Computed values

reaction MoH2Cp2(g) + 4 CH3OH(g) → Mo(s) + 5 C2H4(g) + 4 HCHO(g) by ωB97M(2) with measured sublimation enthalpies (remark: the same calculation in ωB97M-V missed its lab check) -> reaction enthalpy at 298 K 4.15 eV
reaction 3 RhCl(PF3)2(g) + 11 SiH3Cl(g) → Rh3Si4(s) + 6 PF3(g) + 7 SiCl2(g) + 33/2 H2(g) by CCSD(T) with measured sublimation enthalpies and rev-vdW-DF2's formation energy of the solid -> reaction enthalpy at 298 K 1.12 eV
reaction 2 Al(CH3)3(g) + 1/2 [CoCl2]2(g) + H2(g) → Co(s) + 2 Al(CH3)2Cl(g) + 2 CH4(g) by ωB97M(2) with measured sublimation enthalpies (remark: the same calculation in ωB97M-V missed its lab check) -> reaction enthalpy at 298 K -3.76 eV
reaction Ru(dmbd)(CO)3(g) + 2 [Al(CH3)2Cl]2(g) → RuAl2(s) + 2 Al(CH3)Cl2(g) + dmbd(g) + 3 CO(g) + 6 CH3(g), dmbd: 2,3-dimethylbutadiene by ωB97M-V with measured sublimation enthalpies and rev-vdW-DF2's formation energy of the solid (remark: this method missed its lab check) -> reaction enthalpy at 298 K 13.00 eV
the reaction 1/2 [NiCl2]2(g) + 1/2 SiH2Cl2(g) → Ni(s) + 1/2 SiCl4(g) + HCl(g) by ωB97M-V with measured sublimation enthalpies (remark: this method missed its lab check) -> reaction enthalpy at 298 K -1.38 eV
the reaction Ti(CH3)2Cp2(g) + 3 Al(CH3)3(g) → Al3Ti(s) + 21/5 CpH(g) + 89/10 H2(g) by ωB97M(2) with measured sublimation enthalpies and rev-vdW-DF2's formation energy of the solid (remark: the same calculation in ωB97M-V missed its lab check) -> reaction enthalpy at 298 K 5.97 eV
the reaction Ru(C2H5)Cp(CO)2(g) + 2 CH3CH2OH(g) → Ru(s) + 2 CH3CHO(g) + 7/2 C2H4(g) + 2 CO(g) by ωB97M-V with measured sublimation enthalpies (remark: this method missed its lab check) -> reaction enthalpy at 298 K 2.90 eV
reaction Ti(CH3)Cl3(g) + 7/2 SiH4(g) → TiSi2(s) + 3/2 SiCl2(g) + 13/2 H2(g) + CH4(g) by ωB97M(2) with measured sublimation enthalpies and rev-vdW-DF2's formation energy of the solid (remark: the same calculation in ωB97M-V missed its lab check) -> reaction enthalpy at 298 K 0.29 eV
reaction Ir(acac)(CO)2(g) → Ir(s) + C2H4(g) + 1/2 C2H2(g) + 4 CO(g) + H2(g), acac: acetylacetonate by ωB97M-V with measured sublimation enthalpies (remark: this method missed its lab check) -> reaction enthalpy at 298 K 4.06 eV
overall reaction Co(CO)4 (g) + 2SiHCl3 (g) + 2H2 (g) → CoSi2 (s) + 4CO (g) + 6HCl (g) by ωB97M(2) with measured sublimation enthalpies and rev-vdW-DF2's formation energy of the solid (remark: the same calculation in ωB97M-V missed its lab check) -> reaction enthalpy at 298 K 5.95 eV
reaction 3 MoF6(g) + 7 SiH3CH3(g) → Mo3Si(s) + 6 SiF3CH3(g) + 10 H2(g) + CH4(g) by CCSD(T) with measured sublimation enthalpies and rev-vdW-DF2's formation energy of the solid -> reaction enthalpy at 298 K -30.88 eV
reaction 2 Ru(chd)(CO)3(g) + 3 SiH4(g) → Ru2Si3(s) + 2 C6H6(g) + 6 CO(g) + 8 H2(g), chd: 1,3-cyclohexadiene by ωB97M(2) with measured sublimation enthalpies and rev-vdW-DF2's formation energy of the solid (remark: the same calculation in ωB97M-V missed its lab check) -> reaction enthalpy at 298 K 0.45 eV